First-principles data

* diamond cubic silicon, pair made of an In substitutional and a Te substitutional, net spin 0 μB at charge +1 and 1 μB at charge 0: r2SCAN meta-GGA (remark: depends on the cell's size; such values missed their lab check) emission width at 0 K (hole capture at charge 0) 0.05 eV